Simulation summary

When ScAlTe2H2 (space group Pmm2) (at p = 4 GPa) is calculated with PET-OMat-S (machine-learned potential) (remark: doubtful: it relaxed to a cell whose proportions differ from the given one's by over 8%), the volume is 16.6 Å³/atom.
We ran PW91 on V2SeTe (space group C2/m) (remark: doubtful: it includes the strain energy of another functional's geometry) and found that its energy of formation is -0.32 eV/atom.